an orthorhombic ordered Cs1.5K1.5Ba2TaO6(010) slab (space group F222, No. 22) was studied in r²SCAN+rVV10, where its electron affinity at the semilocal level equals 0.25 eV and its VBM depth below vacuum (semi-local functional) equals 3.49 eV.

Within r²SCAN+rVV10, the (100) surface of LiTlBa2Mg4W2O8(PO4)4 (space group C2/m) is found to have an electron affinity at the semilocal level of 3.56 eV and a VBM depth below vacuum (semi-local functional) of 6.39 eV.

a monoclinic Cs2Ba2SrO4(110) slab (space group C2/m, No. 12) was studied in r²SCAN+rVV10 (remark: the crystal distorts in a learned potential), where its electron affinity at the semilocal level equals 0.46 eV and its VBM depth below vacuum (semi-local functional) equals 2.10 eV.

Within r²SCAN+rVV10, a monoclinic BiGaHf2Ti4O16(100) slab (space group P2, No. 3) (remark: a learned potential puts a cut that couldn't be used 0.19 J/m² lower) is found to have an electron affinity at the semilocal level of 4.45 eV and a VBM depth below vacuum (semi-local functional) of 6.55 eV.

a monoclinic PbSn(PO4)2(010) slab (space group P21/c, No. 14) was studied in r²SCAN+rVV10, where its electron affinity at the semilocal level equals 3.58 eV and its VBM depth below vacuum (semi-local functional) equals 8.34 eV.

Within r²SCAN, a (100) slab of orthorhombic actinium sulfide (Ac2S3) (space group Pnma, No. 62) is found to have an electron affinity at the semilocal level of 4.33 eV and a VBM depth below vacuum (semi-local functional) of 6.01 eV.

Within r²SCAN+rVV10, a rock-salt strontium oxide(100) slab (space group Fm-3m, No. 225) is found to have an electron affinity at the semilocal level of 0.25 eV and a VBM depth below vacuum (semi-local functional) of 3.99 eV. When SrO (Fm-3m) is measured, the electron affinity is 1 eV.

A (10-10) slab of hexagonal cadmium hydroxychloride (Cd(OH)Cl) (space group P63mc, No. 186) was studied in r²SCAN+rVV10, where its electron affinity at the semilocal level equals 4.68 eV and its VBM depth below vacuum (semi-local functional) equals 7.77 eV.

Within r²SCAN+rVV10, a luzonite-type Ga0.75Al0.25As(110) slab is found to have an electron affinity at the semilocal level of 3.92 eV and a VBM depth below vacuum (semi-local functional) of 5.27 eV.

Within r²SCAN+rVV10, an orthorhombic Ra2PO2N2H(001) slab (space group P212121, No. 19) (remark: about 1.1 eV more on a face of like energy) is found to have an electron affinity at the semilocal level of -0.89 eV and a VBM depth below vacuum (semi-local functional) of 2.83 eV.

Within r²SCAN, a (101) slab of tetragonal bismuth titanate (Bi4Ti3O12) (space group I4/mmm, No. 139) (remark: a learned potential puts a cut that couldn't be used 0.13 J/m² lower; the crystal distorts in a learned potential) is found to have an electron affinity at the semilocal level of 3.40 eV and a VBM depth below vacuum (semi-local functional) of 5.33 eV.

Within r²SCAN+rVV10, a (100) slab of cubic caesium borohydride (CsBH4) (space group F-43m, No. 216) is found to have an electron affinity at the semilocal level of 1.02 eV and a VBM depth below vacuum (semi-local functional) of 6.94 eV.

a monoclinic ordered Cs2NiTe2.5S0.5(001) slab (space group Pm, No. 6) was studied in r²SCAN+rVV10, where its electron affinity at the semilocal level equals 2.36 eV and its VBM depth below vacuum (semi-local functional) equals 2.76 eV.

The (10-10) surface of Li2(NH3)Te (space group P3m1) was studied in r²SCAN+rVV10, where its electron affinity at the semilocal level equals 1.18 eV and its VBM depth below vacuum (semi-local functional) equals 4.02 eV.

Within r²SCAN+rVV10, a trigonal MoTe5O18(11-22) slab (space group P-3, No. 147) (remark: about 0.8 eV more on a face of like energy) is found to have an electron affinity at the semilocal level of 6.58 eV and a VBM depth below vacuum (semi-local functional) of 8.77 eV.

The (11-20) surface of Cd4ZnTe5 (space group R3m) was studied in r²SCAN+rVV10, where its electron affinity at the semilocal level equals 4.13 eV and its VBM depth below vacuum (semi-local functional) equals 5.38 eV.